First-principles data

ordered Ga<sub>0.5</sub>Al<sub>0.5</sub>Sb (P6<sub>3</sub>mc, no. 186) by mBEEF => density of states within about 0.2 eV of the Fermi energy 0.245 states/eV per atom